{"compound": "AlClF adsorbed on the Al/Ru-terminated RuAl(110) surface", "method": "rev-vdW-DF2", "d_min(Al–Ru), adsorbate Al to surface Ru [Å]": 2.39, "minimum Al-Al bond length between adsorbate and surface [Å]": 3.07, "d_min(Cl–Ru), adsorbate Cl to surface Ru [Å]": 2.54, "intramolecular Al–Cl bond length of the adsorbed species [Å]": 2.24, "intramolecular Al–F bond length of the adsorbed species [Å]": 1.67}